DFT results

## product complex for the gas-phase abstraction reaction WO2Cl2 + SiCl3 → WO2Cl + SiCl4, total electron spin 1/2
r²SCAN-D4//ωB97X-D3(BJ) results
remark: not checked against measurements; strong spin-orbit coupling is left out
ΔH(298 K) relative to separated reactants: -2.9 kJ/mol

## MgZnO2 (Pmc21) with Ce replacing 12.5% of the Zn atoms, i.e. 2.6×10²¹ Ce atoms per cm³, ordered alloy supercell, periodic charge-neutral doping, pristine r2SCAN lattice constants, SOC not included
r2SCAN results
remark: the same calculation in HSE06 missed its lab check; dopant states pin the Fermi level, so the carrier count is an estimate
ΔEBM (pristine host, rigid-band model, equal electron density): 1.377 eV
optical mass m_opt of the unperturbed host bands filled to the same electron concentration: 0.557 m_0
unscreened free-carrier plasma energy from rigid filling of the undoped host's conduction bands to the same electron concentration: 2.22 eV

## aqueous cleavage of the Si-O bond of Si-OH at a corner of the cube Si8O12, whose other corners bear H (a cluster model of SiO2) by HF, associative pathway, 3 additional explicit waters, etchant concentration 1 mol/L
ωB97M-V/C-PCM//B3LYP-D4 results
remark: this method missed its lab check; the change with temperature is unreliable
log10 of the pseudo-first-order Eyring rate constant per bond in s⁻¹ at 80 °C and 1 mol/L etchant: -0.3

## amorphous In-Ga-Zn oxide (In:Ga:Zn = 1:4:1), O atom (bonded to 2 Ga and 2 Zn; 2.93 Å from the defect) at an O vacancy (charge 0; the missing O was bonded to 1 In, 1 Ga and 2 Zn; nearest metals Zn at 1.7 Å, In at 1.7 Å, Zn at 1.8 Å, Ga at 2.4 Å and Ga at 3.6 Å)
r2SCAN results
remark: not checked against measurements; a learned potential made the glass; with the core hole its sign may differ
initial-state O 1s core-level binding energy shift relative to the O average in the defect-free film: -0.20 eV
O 1s binding energy shift in the initial-state approximation, relative to the same atom without the defect: 0.05 eV

## the reaction Co2(CO)8(g) + SiH2Cl2(g) → Co2Si(s) + 8 CO(g) + 2 HCl(g)
rev-vdW-DF2 results
remark: this method missed its lab check, putting depositions too far uphill
electronic energy change of the reaction, ΔE: 6.49 eV
Gibbs reaction energy at 200 °C, all gases at 1 bar each: 0.61 eV
Gibbs reaction energy at 300 °C, all gases at 1 bar each: -0.51 eV
Gibbs reaction energy at 400 °C, all gases at 1 bar each: -1.61 eV

## α-cristobalite SiO2(101) with 2.4 OSiMe3 and 2.4 OH per nm², Cl atom (bonded to Mo; one of 3 alike) of intact adsorbed MoCl5, coverage 0.61 per nm²
r²SCAN ΔSCF on r²SCAN+rVV10 geometries results
remark: not checked against measurements; one of several forms of this termination; less sure, as electrons probably drifted into a level that the hole pulls down
Cl 2p3/2 core-electron binding energy shift (ΔCEBE) relative to Cl bound to H in an isolated HCl molecule: -3.11 eV
final-state relaxation contribution to the Cl 2p3/2 chemical shift from chlorine bonded to hydrogen in the free HCl molecule: -3.07 eV

## heavily doped InSb (F-43m) with 3.12% substitution of Sb by As ([As] = 4.5×10²⁰ cm⁻³), non-SOC calculation, ordered array of charge-neutral dopants, undoped r2SCAN+rVV10 cell parameters
LAK on r²SCAN geometries results
remark: not checked against measurements
impurity scattering potential for electrons (rms matrix element times cell volume) at q = 0.83 Å⁻¹ and 0.74 eV from the conduction band edge: 120 eV Å³

## bare Cu2O(111) surface, N atom (bonded to 2 C, and to Cu of the surface) of intact adsorbed pyridine, 0.81 nm⁻² coverage
HSE06 ΔSCF on r²SCAN+rVV10 geometries results
remark: not checked against measurements; another termination may be more stable; the surface is metastable, as it has a lower form; includes a rearrangement of the slab; less sure, as electrons probably drifted into a level that the hole pulls down
N 1s core-level shift vs. N bonded to 2 C in gas-phase pyridine: 0.97 eV

## single magnesium atom on the (110) face of aluminum
PBEsol results
remark: the same calculation in r2SCAN+rVV10 missed its lab check on metal adatoms
Eb of the adatom relative to the free atom (negative = bound): -1.733 eV

## H loss from cyclo[CH(CH2CH3)CH2CH2CH2CH2]* to the surface, giving cyclo[C(CH2CH3)CH2CH2CH2CH2]* + H*, on Ir(100)
optB88-vdW//rev-vdW-DF2 results
remark: not checked against measurements
reaction energy E_rxn, non-interacting separate adsorbates: -0.03 eV

## tungsten(IV) selenide, Se PKA, 2H polytype, bonded to 3 W, 150-atom supercell at 0 K, r2SCAN+rVV10 lattice, recoil along [0.8 -1 0.2 -0.14], 60° off a bond direction, passing 1.5 Å from the Se atom 3.0 Å ahead, single trajectory at 15.7 eV recoil
r2SCAN results
remark: not checked against measurements; may be off, as a trajectory didn't conserve energy well
highest potential energy of any trajectory frame, referenced to the ideal crystal: 12.23 eV

## gallium monoarsenide, silicon-vacancy pair (SiAs–VAs), net magnetization 0 μB (q = +2), 1 μB (q = +1)
HISS results
remark: one charge is never the lowest (negative U); other motions may carry the capture; such barriers missed their lab check, and real ones can be far lower
Marcus barrier for electron capture in charge state +2: 0.20 eV

## amorphous In-Ga-Zn-O (In:Ga:Zn = 3:2:1), Ga atom (bonded to 4 O; 3.49 Å from the defect) at an O vacancy (charge 0; the missing O was bonded to 1 In, 2 Ga and 1 Zn; nearest metals Ga at 1.8 Å, In at 1.8 Å, Zn at 2.5 Å, Ga at 2.5 Å and Ga at 3.5 Å)
LAK on r²SCAN geometries results
remark: such values missed their lab check; a learned potential made the glass
⁷¹Ga C_Q: 2.2 MHz

## initially bare Mo(110), then modified (added H: 3.6 per nm²), recoil ejection of MoH from the surface, kick along the outward normal to the group MoH as a whole with ligands that it shared with its neighbours, which has 10 Mo-Mo and 2 H-Mo bonds to the surface and whose Mo lies 1.07 Å below the highest atom, 0.84 nm² cell at 0 K
RPBE on r²SCAN geometries results
remark: the same calculation in r2SCAN missed its lab check on differences between elements' cohesive energies
neutral MoH removal energy at frozen geometry: 7.99 eV

## C on O's site with added H near the interface of amorphous Al2O3 on bixbyite In2O3(001), 0.4 Å into the amorphous Al2O3 from interface 1
HSE06 results
remark: one site in one model; the passivant doesn't stay bonded at the defect; its depth differs with its charge; this method missed its lab check
isotropic C-13 hyperfine parameter of the atom with the largest spin population, charge +6: 148.6 MHz

## alpha-Al2O3 (space group R-3c), Cl on O's site next to Si on Al's site, charge +1, spin 1/2, about C1 symmetry, nucleus: Al with 5 O at 1.78 to 2.01 Å and 1 Cl at 2.12 Å, 4.1 Å from the atom with the most spin
r²SCAN on HSE06 geometries results
remark: this charge is never the stable one
e²qQ/h of ²⁷Al: -5.33 MHz
local spin population from Voronoi analysis: 0.010 electrons